Calculated properties

Compound & System & Theory & Result \\
\hline
Si, doped with 10^19.3 cm⁻³ Ga, grown at 900 °C & - & HSE (25% exact exchange in Si, 33% in Ge) & acceptor level 0.0513 eV \\
SiO2 molecular sieve with the ATO structure at 0.8 bar and 355 K & 20% Xe/Kr feed, P_des = 0.02 bar & VASP (rev-vdW-DF2) & working capacity 0.487 mmol/g \\